Q: What does binary-encounter-Bethe (BEB) theory on Hartree-Fock orbitals with an ωB97M-V threshold give for gaseous V(NH2) (name: amidovanadium) (remark: not checked against measurements; Hartree-Fock's electronic state may differ from DFT's)?
A: The electron-impact ionization rate coefficient (Maxwellian electrons, kT = 2 eV) is 1.2e-15 m³/s, the electron-impact ionization rate coefficient (Maxwellian electrons, kT = 3 eV) is 5.2e-15 m³/s, the electron-impact ionization rate coefficient (Maxwellian electrons, kT = 5 eV) is 2e-14 m³/s and the electron-impact ionization rate coefficient (Maxwellian electrons, kT = 10 eV) is 6.9e-14 m³/s.

Q: What does r²SCAN give for the point defect Tc$_\text{Zr}$ in monoclinic zirconium dioxide (space group P2$_{1}$/c) (ground-state configuration in each charge state) (remark: the supercell may bias an open shell's anisotropy; not checked against measurements)?
A: The slope of the formation energy with tensile biaxial strain in the (001) plane (charge +1, Fermi level at the valence band top) is 110 meV/% and the slope of the formation energy with tensile strain under uniaxial stress along [100] (charge +1, Fermi level at the valence band top) is 59 meV/%.

Q: What does HSE06 + transition-state theory with a kT/h prefactor give for oxygen vacancy (V_O) close to the interface between amorphous Al$_{2}$O$_{3}$ and amorphous In$_{3}$GaZn$_{2}$O$_{8}$ (0.6 Å into the amorphous In3GaZn2O8 from interface 2, total charge +1, reaction: H in the O vacancy → the vacancy + H on a nearby anion) (remark: one path at one site in one model; the products have a lower arrangement; not checked against measurements)?
A: The log10 of the zero-point-corrected reverse rate per second (at 125 °C) is 5.8 and the log10 of the zero-point-corrected reverse rate per second (at 400 °C) is 8.9.

Task: estimate the r2SCAN+rVV10 result for one H2O molecule in amorphous SiBCN containing 8 atomic percent hydrogen (modeled as Si$_{28}$B$_{24}$N$_{54}$C$_{8}$H$_{10}$) (TS at the diffusion bottleneck of one supercell, ring containing 3 Si, 4 B, 1 C and 6 N, centred 1.63 Å from the nearest atom of the undistorted network, closest approach H···N 1.64 Å) (remark: the glass is a bond-switching model; for the intact gas, which may also react with the glass).
Answer: Bader charge of the molecule -0.07 e, longest bond length in the molecule 0.982 Å, largest displacement of an atom of the glass 0.64 Å and strain energy of the glass 0.51 eV

Q: What does r2SCAN on r2SCAN+rVV10 geometries give for one Ar atom in densified SiO$_{2}$ glass (remark: not checked against measurements; the glass is a bond-switching model)?
A: The solution energy at the lowest site (from the free gas, negative if bound, median over 5 cells) is 0.29 eV.

Task: estimate the CCSD(T)//PBE0-D3(BJ) result for the gas-phase reaction [AlMe2(NEt2)]2 → 2 AlMe2(NEt2) (remark: not checked against measurements).
Answer: dissociation enthalpy at 298 K 231.3 kJ/mol

Q: What does transition-state theory on optB88-vdW//r2SCAN+rVV10 give for the reaction H2 → H* + H* (opening one of the surface's Si-Si bonds) on Si(100)-(2×1), with one H on each dimer atom (1.18 nm² cell, gas at 10 Pa) (remark: r2SCAN+rVV10 missed its lab check on barriers)?
A: The log10 of the net rate per site in s⁻¹, ignoring competing reactions (150 °C) is -26.2, the log10 of the net rate per site in s⁻¹, ignoring competing reactions (250 °C) is -20.5, the log10 of the net rate per site in s⁻¹, ignoring competing reactions (350 °C) is -16.7 and the log10 of the net rate per site in s⁻¹, ignoring competing reactions (450 °C) is -14.0.

Q: What does HSE give for interstitial H in rutile SnO2 (space group P42/mnm)?
A: The distance from the H atom to its nearest neighbour, O (charge +1) is 0.98 Å.

Task: estimate the TASK on r2SCAN geometries result for ZnO in the P63mc structure containing 5.9×10²⁰ fluorine impurities per cubic centimeter on 1.39% of the oxygen lattice positions (neutral dopants on a regular lattice, r2SCAN cell of the dopant-free crystal, SOC off) (remark: the same calculation in HSE06 missed its lab check).
Answer: rise of the absorption edge (undoped host with as many electrons in rigid bands) 0.882 eV, optical effective mass (undoped host with as many electrons in rigid bands) 0.398 m_e and unscreened plasma energy (undoped host with as many electrons in rigid bands) 1.43 eV

Q: What does GGA-PBEsol give for the band of the antisymmetric Hf-O stretch of O bonded to two Al and Hf (mixed with the skeletal bend at Al bonded to six O; one mode per cell) at the reacting site after the step O-H* + O-HfCl3* → (O)2HfCl2* + HCl (earlier: HfCl4 binds at O-H and loses Cl as HCl) on hydroxylated α-Al2O3(0001), with 15.3 bridging OH per nm² (1.4 nm² cell) (remark: the product may have lower forms)?
A: The mean length of the stretching bonds is 1.923 Å.

Task: estimate the RPBE//rev-vdW-DF2 result for *MoO$_{2}$Br$_{2}$ → *MoO$_{2}$Br + *Br on Mo(110) predosed with oxygen to 10.7 atoms nm⁻² (lateral cell area: 1.12 nm²) (remark: the layer has a lower arrangement that the search missed; the barrier may be too high, as the path starts above the reactants' lowest state; the layer rearranges into a higher form than its reference, and a lower one may exist).
Answer: energy of the transition state relative to the gas-phase reactant -0.15 eV and energy of the transition state less that on the clean surface, both relative to the gas 2.91 eV

Q: What does rev-vdW-DF2 on r2SCAN+rVV10 geometries give for one Xe atom in borophosphosilicate glass with three B and two P to 14 Si (modelled as Si28B6P4O75) (at one cell's lowest site, centred 2.95 Å from the nearest atom of the undisturbed glass, closest contact Xe to O 3.20 Å) (remark: not checked against measurements; the glass is a bond-switching model)?
A: The solution energy (from the free gas, negative if bound) is -0.04 eV.